Simulation summary

crystal; symmetry; system; theory; density of states within about 0.4 eV of the Fermi energy [states/eV per atom]
Nb3In; Pm-3n; Na replacing In (Na_In), sublattice concentration 1/8; DFT (PBEsol); 1.296
TiNb2Ru3; P4/mmm; Zr substituting for Ti, 1 in 4; r2SCAN meta-GGA; 0.910